Calculated properties

At the DFT-PBE level, cubic CuS (space group Pm-3m, #221) shows a density of 5.53 g/cm3, an energy above the convex hull of competing phases of 589 meV/atom, an atomisation energy per atom of 2.90 eV atom⁻¹ and a density of states at the Fermi level of 0.74 per eV per atom. Experiment gives CuS (P63/mmc) a cohesive energy of 668 kJ/mol (heats of formation). Experiment gives CuS (covellite, P63/mmc) a density of 4.7 g/cm³ (specific gravity).
At the rev-vdW-DF2 level, trigonal Li$_2$Sr$_2$LaN$_3$ (space group P3m1, #156) shows a density of 4.00 g/cm3 and a density of states at the Fermi level of 0.763 per eV per atom.
According to DFT-PBE, rhombohedral Mn$_2$VCl$_6$ (space group R-3, #148) has a density of 2.65 g/cm3 and an atomisation energy per atom of 3.58 eV atom⁻¹.
At the r2SCAN+U level, tetragonal Rb$_7$Fe$_2$F$_{11}$ (space group I4/mmm, #139) shows a density of 3.99 g/cm3 and an energy above the convex hull of competing phases of 8 meV/atom.